At the SCAN level, Al1 As1 In1 Sb1 (space group P3m1) (remark: doubtful: the gap is so narrow that the bands may be inverted) shows a conduction-band effective mass of 0.04 m_e.

According to HISS, Br4 C1 N2 S3 (space group Pna21) has a conduction-band effective mass of 5.10 m_e.

According to HSE, Al3 Ga1 P2 Sb2 (space group Amm2) (-3% axial strain along [001] at fixed cross-section) has a conduction-band effective mass of 0.22 m_e.

At the HLE17 level, C8 O4 S2 (space group Pnnm) (remark: doubtful) shows a conduction-band effective mass of 3.86 m_e.

According to r²SCAN, As5 Ga6 P1 (space group C2) (uniaxial [100] strain of +1%) has a conduction-band effective mass of 0.06 m_e.

At the AM05 level, Cd1 Sn1 Te4 Zn2 (space group Ama2) shows a conduction-band effective mass of 0.29 m_e.

According to r²SCAN, sodium zinc fluoride (space group R3c) has a conduction-band effective mass of 0.50 m_e.

According to r2SCAN+D3(BJ), C16H22S8 (space group P-1) has a conduction-band effective mass of 1.86 m_e.

At the r2SCAN+D3(BJ) level, Bi4S3Te3 (space group Cm) (-3% biaxial strain in the (0001) plane) shows a conduction-band effective mass of 0.26 m_e.

According to r²SCAN, N5 O2 Ta2 Y3 (space group I4/mmm) (pressurized to 10 GPa) has a conduction-band effective mass of 0.16 m_e.

According to r²SCAN, F4 Ni1 Sr1 (space group Cmcm) (remark: doubtful) has a conduction-band effective mass of 1.80 m_e.

At the GGA-PBEsol level, Cd6 S1 Se1 Te4 (space group P3m1) (remark: doubtful: the gap is so narrow that the bands may be inverted) shows a conduction-band effective mass of 0.05 m_e.

According to SCAN, Ge3 Si6 Sn1 (space group Imm2) (remark: doubtful: the gap is so narrow that the bands may be inverted) has a conduction-band effective mass of 0.27 m_e.

At the r2SCAN+D3(BJ) level, CdI2-type nickel dioxide shows a conduction-band effective mass of 0.84 m_e.

According to GGA-PBEsol, rubidium fluoride (space group Fm-3m) (constrained to the CsF lattice) has a conduction-band effective mass of 0.50 m_e.

According to r2SCAN+D3(BJ), Bi2 O4 Sr3 Te2 (space group R-3m) has a conduction-band effective mass of 0.48 m_e.

According to LDA, potassium tantalate (space group Cmmm) has a conduction-band effective mass of 0.45 m_e. Measurements on KTaO3 (perovskite, Pm-3m) find an electron mass of 0.8 m_e (density-of-states, Seebeck coefficient).

At the sX-LDA level, C5H7Br2N5 (space group Pnma) shows a conduction-band effective mass of 2.28 m_e.

According to LDA, C4H12Si (space group Pnma) (pressurized to 2 GPa) has a conduction-band effective mass of 0.59 m_e.

At the M11-L level, Ga5PAs2Sb2 (space group I-4m2) shows a conduction-band effective mass of 0.05 m_e.

At the r2SCAN+D3(BJ) level, germanium phosphide (space group Cmc21) shows a conduction-band effective mass of 0.32 m_e.

According to r²SCAN, PbBi3Fe3TiO12 (space group R3) (remark: doubtful) has a conduction-band effective mass of 2.80 m_e.

At the r²SCAN level, S2 Se3 Te1 Zn6 (space group Pm) shows a conduction-band effective mass of 0.15 m_e.

At the GGA-PBEsol level, Br2 Cl2 Cs1 Lu1 (space group R3m) (remark: doubtful) shows a conduction-band effective mass of 1.50 m_e.